First-principles data

InGaZnO4 in the amorphous state, O atom (neighbours Ga at 1.86 Å (which has 4 O), Ga at 1.96 Å (5 O), Zn at 2.09 Å (4 O), In at 2.61 Å (5 O); 3.42 Å from the defect) at an O vacancy holding two H (charge +1; as H2; the missing O was bonded to 2 In and 1 Ga; nearest metals In at 2.1 Å, Ga at 2.3 Å, In at 3.0 Å, Ga at 3.7 Å and Ga at 3.8 Å) by HSE06 on r2SCAN geometries (remark: a learned potential made the glass; it may ionize in a larger cell; this form is never the stable one in HSE06) -> s-orbital spin population in the atom's PAW sphere 0.008 electrons, atomic p spin population (PAW sphere) 0.029 electrons